Simulation summary

According to RPBE ΔSCF on r2SCAN+rVV10 geometries, a surface Co atom (bonded to 9 Co, and to 2 C of the adsorbate; 0.2 Å above the adsorbate-free surface's top heavy atom) beside reacted EtI (split into C2H5 (on Co) and I (on Co)) on bare Co(0001) (coverage 1.19 per nm²) (remark: its lab check passed, but had no case like this; its calibration, in a metal, may not carry over; other products may be lower; about the mean of a spin-split line) has an EB(Co 2p3/2) (EF = 0, calibrated to one experimental line) of 778.18 eV.
According to r2SCAN ΔSCF on r2SCAN+rVV10 geometries, a surface Co atom (bonded to 7 Si, and to Cl of the adsorbate; 0.5 Å below the adsorbate-free surface's top heavy atom) beside reacted HfCl4 (split into Cl3Hf (on Co and Si) and Cl (on Co and Si)) on bare CoSi2(111), ending in a Si-Co-Si trilayer (coverage 0.91 per nm²) (remark: its lab check passed, but had no case like this; its calibration, in a metal, may not carry over; other products may be lower) has an EB(Co 2p3/2) (EF = 0, calibrated to one experimental line) of 778.27 eV.